Computed values

Q: What does DD-RSH-CAM give for interstitial O (O<sub>i</sub>) in Al<sub>2</sub>SbAs (P-4m2, #115) (ordered alloy) (remark: a lower state may be missing; this method missed its lab check)?
A: The minimum stable charge state is -2 e.

Q: What does r2SCAN ΔSCF on r2SCAN+rVV10 geometries give for an N atom (in C8H24HfN4; bonded to 2 C and Hf; one of 3 alike) of reacted Hf(NMe2)4 (turned into C8H24ClHfN4 (with Cl from the slab, on Si)) on Si0.5Ge0.5(100)-(2×1), with one Cl on each dimer atom (coverage 0.82 per nm²) (remark: not checked against measurements; one random arrangement of the alloy; other products may be lower)?
A: The N 1s XPS chemical shift vs. N bonded to 2 C and one Hf in gaseous tetrakis(dimethylamido)hafnium is -0.21 eV, the initial-state component of the N 1s XPS chemical shift with respect to N bonded to 2 C and Hf in gaseous tetrakis(dimethylamido)hafnium is 0.94 eV and the final-state (FS) term of the N 1s CLS vs. N coordinated by 2 C and Hf in a free TDMAH molecule is -1.15 eV.

Task: estimate the RPBE on rescaled r2SCAN geometries result for an unsupported nanowire of diameter 0.97 nm with its axis along [10-10], made of TaSi<sub>2</sub> (P6<sub>2</sub>22, #180) (42-atom Ta<sub>14</sub>Si<sub>28</sub> repeat unit, axial transport at 300 K) (remark: not checked against measurements; partly reconstructed from the ideal cut).
Answer: ballistic conductance G with a rigid -0.2 eV shift of the Fermi level 3.16 G₀, ballistic conductance G with a rigid -0.1 eV shift of the Fermi level 2.37 G₀, ballistic conductance G with a rigid +0.1 eV shift of the Fermi level 2.98 G₀ and ballistic conductance G with a rigid +0.2 eV shift of the Fermi level 2.62 G₀

Task: estimate the r2SCAN+rVV10 result for the band of the Al-O stretch of OH bonded to two Al (mixed with the bend of OH bonded to two Al; one mode per cell) at the reacting site before the step O-H* + (O)2MoF4* → (O)3MoF3* + HF (earlier: MoF6 binds at O-H and loses F as HF, then the grafted group loses F as HF to another O-H) on hydroxyl-terminated α-Al<sub>2</sub>O<sub>3</sub>(0001) (15.3 μ-OH/nm²) (in-plane cell area of 1.4 nm²) (remark: such values missed their lab check in r2SCAN+rVV10; less sure, as it couples to atoms that were held).
Answer: harmonic vibrational frequency 719 cm⁻¹

Task: estimate the HSE06 on r2SCAN geometries result for an O atom (bonded to 2 In and 1 Ga; 3.65 Å from the defect) at interstitial H (charge +1; as a hydroxyl; nearest metals Ga at 2.3 Å, Ga at 2.4 Å, Ga at 2.7 Å, Ga at 2.8 Å and In at 2.9 Å) in amorphous InGaO_x (In/Ga = 1/1) (remark: such values missed their lab check; a learned potential made the glass).
Answer: nuclear quadrupole coupling constant C_Q of ¹⁷O 3.98 MHz

Q: What does r2SCAN on HSE06 geometries give for Mn on C's site in C (Fd-3m) (charge 0, spin 1/2, about D2d symmetry, nucleus: C with 4 C at 1.53 to 1.55 Å, 3.92 Å from the atom with the most spin, mean of 8 alike)?
A: The net spin within the atom's Voronoi cell is -0.002 electrons.

Task: estimate the HSE06 ΔSCF on r2SCAN+rVV10 geometries result for an O atom (in ClCrO2; bonded to Cr; accepting an H bond from O; one of 2 alike) of the adsorbed product of the step O-H* + CrO2Cl2 → O-CrO2Cl* + HCl on α-cristobalite SiO2(101) with 4.9 single silanols per nm² (coverage 0.61 per nm²) (remark: its lab check passed, but had no case like this; the product may have lower forms; less sure, as electrons probably drifted into a level that the hole pulls down).
Answer: O 1s core-level binding energy (CLBE, from the surface's pre-adsorption vacuum level, aligned to one measured peak) 538.02 eV and ΔBE(O 1s) vs. the substrate peak 0.07 eV

Task: estimate the CCSD(T)//ωB97X-D3(BJ) result for the gas-phase ion-pair formation e⁻ + TiCl4(NCMe) → TiCl4⁻ + MeCN⁺ + e⁻ (NCMe: acetonitrile) (remark: not checked against measurements; some of this molecule's thresholds have a large triples correction).
Answer: thermochemical reaction threshold ΔE(0 K) 9.81 eV

Task: estimate the LC-ωPBE-D3(BJ)/SMD//B3LYP-D4 result for HF-mediated Ge–O bond scission in the GeO<sub>2</sub> model cluster Ge(OH)<sub>3</sub>-OGe(OH)<sub>3</sub> in water (explicit solvation +1 H₂O, etchant 1 mol·L⁻¹, associative alternative to the lowest path located) (remark: this method missed its lab check).
Answer: activation free energy at 25 °C (largest rise from the reactants or any earlier minimum) 45.7 kJ/mol

Task: estimate the HSE06-D3//r2SCAN+rVV10 result for CF2 adsorbed on 4H-SiC(000-1), with one H on each top C atom (coverage 1.02 per nm², intact) (remark: not checked against measurements; at best metastable, as a reacted form is lower in r2SCAN+rVV10).
Answer: electronic adsorption energy ΔE<sub>ads</sub>, exothermic negative -0.15 eV

Task: estimate the CCSD(T)//ωB97X-D3(BJ) result for the gas-phase dissociative electron attachment e⁻ + AcOtBu → (CH3)3COCO + CH3⁻ (parent molecule: tert-butyl acetate) (remark: not checked against measurements).
Answer: thermochemical reaction threshold ΔE(0 K) 3.87 eV

Task: estimate the harmonic transition-state theory on r2SCAN+rVV10//rev-vdW-DF2 result for the reaction MoO2I2* → MoOI2* + O* on Mo(321) precovered with 5.4 Si per nm² (1.11 nm² cell) (remark: the same calculation in rev-vdW-DF2 missed its lab check on clean surfaces' barriers; it may split as it lands; may be too fast, as any rise to the separated fragments isn't counted).
Answer: log10 of the rate constant of the forward reaction in s⁻¹ at 200 °C 8.6, log10 of the rate constant of the forward reaction in s⁻¹ at 300 °C 9.3 and log10 of the rate constant of the forward reaction in s⁻¹ at 400 °C 9.8

Q: What does RPBE on r2SCAN geometries give for a Ca substitutional on Si (Ca<sub>Si</sub>) in Ni<sub>3</sub>Si (Pm-3m, #221) (remark: not checked against measurements)?
A: The solution energy of Ca relative to bulk Ca and bulk Si is 3.10 eV.

Task: estimate the DFT (r2SCAN) result for the Se-P pair (Se<sub>P</sub>–P<sub>In</sub>) in zinc-blende InP (F-43m, #216) (charge state +1, C_3v symmetry).
Answer: ⟨d(P–P)⟩ over 3 P neighbors of the defect P (64-site cell, single k-point) 2.269 Å and net integrated spin magnetization 0 μ_B

Task: estimate the ωB97X-D3(BJ) result for the gas-phase abstraction Cu(P(CH3)3)(acac) + O → Cu(CH3C(O)CHC(CH2)O)(P(CH3)3) + OH (acac: acetylacetonate).
Answer: entropy of activation at 298 K and 1 bar relative to the separated reactants on the triplet path -153.4 J/(mol K) and change in zero-point energy on going from the free reactants to the triplet transition state -11.0 kJ/mol

Q: What does ωB97M-V/SMD//B3LYP-D4 give for the first transition state in the aqueous oxidation of the In-Sb bond of InCl2(H2O)-SbH2 (a cluster model of InSb) by H2O2 (3 further explicit waters, etchant at 1 mol/L, multistep oxidation; at this point: In-O forms and 2 H transfers)?
A: The In-Sb WBO (bond to leaving group) is 0.95, the IAO-derived charge of the indium center is 0.95 e, the IAO atomic charge on the departing Sb atom is 0.10 e and the Wiberg bond order of the In–O bond being formed is 0.28.

Q: What does RPBE//r2SCAN+rVV10 give for the ligand transfer F* + TiCl4 → Cl* + TiFCl3, which hands Cl to a top Zr atom (originally bonded to 6 F) on amorphous ZrF4 (1.39 nm² cell) (remark: not checked against measurements; one site of one small amorphous model)?
A: The adsorption energy before reaction (negative if bound) is 0.50 eV, the reaction energy from the separated reactants to the separated products is 0.10 eV, the ΔE<sub>rxn</sub> (separated reactants → adsorbed products, before desorption) is 0.78 eV and the E<sub>des</sub>(product) is -0.68 eV.

Q: What does r2SCAN+rVV10 give for (111)-oriented polar orthorhombic ZrO<sub>2</sub> (space group Pca2_1) between short-circuited (0001)-oriented ruthenium electrodes (6 cation planes thick, hcp Ru strained to fit the film, abrupt single-domain model, polarization counted from cubic fluorite, with 1/2 O removed and 1/2 N added for each outermost cation at its top interface, polarized away from the top interface, planes counted from the interface that the polarization points away from) (remark: not checked against measurements)?
A: The layer-projected DOS at the Fermi energy, cation layer 1 is 0.076 per eV per cation, the layer-projected DOS at the Fermi energy, cation layer 2 is 0.0040 per eV per cation, the layer-projected DOS at the Fermi energy, cation layer 3 is 0.00025 per eV per cation, the layer-projected DOS at the Fermi energy, cation layer 4 is 0.00033 per eV per cation, the layer-projected DOS at the Fermi energy, cation layer 5 is 0.0056 per eV per cation and the layer-projected DOS at the Fermi energy, cation layer 6 is 0.12 per eV per cation.

Task: estimate the TASK result for an O vacancy near the interface of a HfO<sub>2</sub> and SiO<sub>2</sub> bilayer on Si(001), HfO<sub>2</sub> outermost (1.8 Å from the second SiO<sub>2</sub>/HfO<sub>2</sub> interface, numbered 3, into amorphous HfO<sub>2</sub>, 3 Hf bonded) (remark: one site in one model; shallow levels aren't counted; a lower structure may be missing).
Answer: equilibrium charge state at E<sub>F</sub> = E<sub>VBM</sub> of Si 2 e and stable charge state with the Fermi level at the conduction band minimum of Si 1 e

Q: What does HSE06 on r2SCAN geometries give for an O atom (bonded to 1 Ga and 2 Zn; 3.09 Å from the defect) at an O vacancy (charge +2; the missing O was bonded to 2 Ga and 1 Zn; nearest metals Ga at 2.0 Å, Ga at 2.1 Å, Zn at 2.5 Å, Ga at 3.3 Å and Ga at 3.4 Å) in amorphous Ga-Zn oxide (Ga:Zn = 1:1) (remark: such values missed their lab check; a learned potential made the glass)?
A: The nuclear quadrupole coupling constant C_Q of ¹⁷O is -2.73 MHz.

Q: What does harmonic transition-state theory on optB88-vdW//rev-vdW-DF2 give for the reaction Rh(cyclo[CH2CH2CHCHCH2CHCHCH])(EtCp)* → Rh(EtCp)* + cyclo[CH2CH2CHCHCH2CHCHCH]* on Rh(100) (remark: the same calculation in rev-vdW-DF2 missed its lab check on barriers; a bond is so stretched that an adsorbate may be little more than its pieces; close to its periodic image, so may depend on the cell's size; the barrier may be far too high, as the path may not begin at the reactant's lowest pose; the path may not begin at the reactant's pose; DFT didn't follow the whole path; the saddle is mainly another motion than the bond's breaking)?
A: The log10 of the rate constant of the forward reaction in s⁻¹ at 200 °C is 5.5, the log10 of the rate constant of the forward reaction in s⁻¹ at 300 °C is 6.6 and the log10 of the rate constant of the forward reaction in s⁻¹ at 400 °C is 7.4.

Task: estimate the RPBE-D3//r2SCAN+rVV10 result for F<sub>2</sub> adsorbed on GaN(0001) with OH on 3/4 of the top Ga atoms and H<sub>2</sub>O on the remaining 1/4 (coverage 0.95 per nm², reacted: split into 2 × F (on Ga), 1 F-F bond opened) (remark: not checked against measurements; the slab has an unscreened polarization field; the surface is metastable, as it has a lower form; other products may be lower).
Answer: reactive adsorption energy relative to the gas-phase molecule (negative = exothermic) -2.06 eV

Q: What does rev-vdW-DF2 give for an ordered monolayer of the phosphonic acid C11H26NO3P (R-PO(OH)2 → RPO3H* + ½ H2, R = 11-aminoundecyl) on bare (111)-oriented aluminum surface (coverage 4.84 molecules nm⁻², 1 per surface cell) (remark: not checked against measurements; a thicker slab binds a little more weakly)?
A: The reaction energy per molecule relative to the uncoated surface and gas-phase molecules (negative = favorable) is -3.37 eV and the ΔE<sub>rxn</sub> per unit area (vs uncoated surface + gas, negative if exothermic) is -16.3 eV/nm².

Q: What does HISS give for a N substitutional on O (N<sub>O</sub>) in monoclinic ZrO<sub>2</sub> (P2<sub>1</sub>/c, #14) (O site in a shell of 4 Zr, mean radius 2.21 Å, charge states 0 and -1 with net moments of 1 μB and 0 μB respectively, the 0 state being metastable) (remark: one charge is never the lowest (negative U); the host also self-traps holes; such values missed their lab check)?
A: The photoluminescence linewidth at 0 K for recombination of a valence-band hole with the defect in charge state -1 is 0.56 eV.

Task: estimate the PBEsol + SOC + Landauer transport result for the H-doped Σ9 (221)[1-10] symmetric tilt grain boundary in fcc Ir (solute in interstitial positions, 1.13 per nm² of boundary area) (remark: the same calculation in r2SCAN missed its lab check on pure metals' clean boundaries; may not be converged).
Answer: added area-specific resistance vs. the undoped boundary 0.011 fΩ m², resistance-area product 0.683 fΩ m², average reflection probability R 56.1 % and Landauer conductance per unit cross-sectional area 0.8214 ×10¹⁵ S/m²

Task: estimate the DD-RSH-CAM result for Au on Mg's site in MgZn3Se4 (P-43m) (an ordered alloy) (remark: this method missed its lab check on levels).
Answer: ZPL of the conduction-band-to-defect transition (initial charge state 0) 2.20 eV, Franck–Condon shift for electron capture at charge 0 0.31 eV, avg. phonon energy (e⁻ capture at q = 0) 21 meV, lower-bound Huang-Rhys factor for capture of an electron by the defect with charge 0 14.5, classical barrier height E<sub>b</sub> for radiationless electron capture at defect charge 0 2.91 eV and peak photon energy emitted if electron capture by the 0 charge state is radiative 1.89 eV

Q: What does r2SCAN+rVV10//rev-vdW-DF2 give for CoCp(CO)2 adsorbed on Si-terminated CoSi2(111) precovered with 2.0 (Cp) per nm² (in-plane cell area 1.49 nm²) (remark: the same calculation in rev-vdW-DF2 missed its lab check on clean surfaces; the search may have missed a lower arrangement of the layer)?
A: The adsorbate binding energy (negative = attractive) is -1.33 eV and the adsorption energy relative to that on the clean surface (positive = destabilized) is 0.29 eV.

Task: estimate the HSE06-D3(BJ)//r2SCAN+rVV10 result for the reaction Ga(CH3)3(g) → Ga(CH3)2* + CH3* (dissociative adsorption; Ga(CH3)2 goes to the P atom and CH3 to the Ga atom) at two bonded surface atoms (bare Ga and bare P) on clean (110) surface of GaAs (A = 1.35 nm² per surface cell) (remark: not checked against measurements).
Answer: adsorption energy before reaction (negative if bound) -1.25 eV and E<sub>rxn</sub> (product vs. separated reactants) -1.80 eV

Q: What does r2SCAN+rVV10 give for the removal of one surface atom as GeCl2(g) on Ge(111) bearing one H per top Ge atom, following adsorption of 2.4 HCl per nm² (surface area of 1.25 nm² per cell) (remark: not checked against measurements; a rebuilt layer, which a real surface needn't reach; an upper bound)?
A: The lowest-energy removal cost among the sites examined, any ligands taken off the surface is 3.16 eV.

Task: estimate the r2SCAN on HSE06 geometries result for the Y-F pair (Y<sub>Hf</sub>–F<sub>O</sub>) in monoclinic HfO<sub>2</sub> (P2<sub>1</sub>/c, #14) (charge -1, spin 1/2, on the O site with 3 Hf at a mean 2.08 Å, about C1 symmetry, nucleus: Hf with 7 O at 2.04 to 2.24 Å, 3.53 Å from the atom with the most spin).
Answer: net spin within the atom's Voronoi cell 0.012 electrons

Task: estimate the DFT (r2SCAN) result for a Zn atom (bonded to 3 O and 1 H; to 4 O without the defect; 1.90 Å from the defect) at an O vacancy holding two H (charge +2; as one H on metal and a hydroxyl; the missing O was bonded to 2 Ga and 1 Zn; nearest metals Ga at 1.7 Å, Zn at 2.0 Å, Ga at 2.9 Å, Zn at 3.0 Å and Ga at 3.3 Å) in amorphous GaZnO_x (Ga/Zn = 1/5) (remark: not checked against measurements; a learned potential made the glass; without the cell's charged background, about 0.2 eV higher per unit of positive charge; with the core hole its sign may differ).
Answer: Zn 1s binding energy shift in the initial-state approximation, relative to the Zn mean in the pristine film 0.92 eV and initial-state ΔBE(Zn 1s) vs. the same atom without the defect 0.72 eV

Task: estimate the harmonic transition-state theory on RPBE//rev-vdW-DF2 result for the reaction AlH3(N(CH3)3)* → AlH3* + N(CH3)3* on Al-terminated Al3Ti(110) precovered with 3.6 CH3CH(CH3)O per nm² (in-plane cell area 1.4 nm²) (remark: the layer rearranges into a higher form than its reference, and a lower one may exist; the barrier may be far too high, as the top wasn't joined to the reactant; no saddle, as the path falls straight to the products; may be too fast, as any rise to the separated fragments isn't counted; the reactant is unbound in this method, so this means little).
Answer: log10 of the rate constant of the forward reaction in s⁻¹ at 200 °C 11.8, log10 of the rate constant of the forward reaction in s⁻¹ at 300 °C 12.0 and log10 of the rate constant of the forward reaction in s⁻¹ at 400 °C 12.2